Computed values

Crystal & Symmetry & Functional & Result \\
\hline
AuCuPtSc & I$\bar{4}$m2 & r2SCAN & nearest neighbours (Pt–Cu) 2.81 Å; nearest neighbours (Sc–Au) 2.81 Å; nearest neighbours (Sc–Pt) 2.81 Å \\
Eu5Ta4O15 & P-3m1 & r2SCAN & nearest neighbours (Ta–O) 1.87 Å; nearest neighbours (Eu–O) 2.48 Å \\